Q: What does HSE give for orthorhombic U2TlSe6 (space group Immm)?
A: The density of states within about 0.2 eV of the Fermi energy is 0.078 states/eV per atom, the spin polarization near the Fermi level is 7.47 % and the largest atomic spin magnetic moment is 1.941 μB.

Q: What does r2SCAN+D3(BJ)-ATM give for a neutral bromine vacancy in orthorhombic Cs2PtCl2Br2 (space group Pmm2) (28-atom cell, from the pure elements)?
A: The defect formation energy is 2.85 eV.

Q: What does HSE give for the (100) surface of orthorhombic ordered PbSe0.5Te0.5 (space group Pmmn) (4.4 Å film)?
A: The nearest-neighbor distance averaged over all atoms is 2.875 Å, the film thickness measured between the outermost atomic centers is 2.304 Å and the shortest interatomic distance is 2.810 Å.

Task: estimate the HSE result for TiVSn (space group I4/mmm).
Answer: calculated energy gap 0.00 eV

Q: What does r²SCAN give for the (110) surface of tetragonal VGeO4 (space group I4_1md) (8.9 Å film)?
A: The largest atomic spin magnetic moment is 1.236 μB.

Task: estimate the HISS result for a nanosheet of monoclinic ZrSn2S2Se4 (space group C2/m) (2 layers).
Answer: electron affinity 5.49 eV

Task: estimate the r²SCAN result for Ag substituting for Hf in cubic Hf3N4 (space group I-43d) (1 in 24).
Answer: a-axis lattice constant 6.723 Å, average distance from the impurity site to the 8 nearest atoms 2.412 Å and relative change in mean atomic volume 0.748 %

Task: estimate the r²SCAN result for copper incorporated on the calcium sublattice in cubic Ca6VO8 (space group Fm-3m) (1 in 12).
Answer: spin polarization near the Fermi level 94.84 %, total spin magnetic moment of the cell 1 μB and largest atomic spin magnetic moment 0.588 μB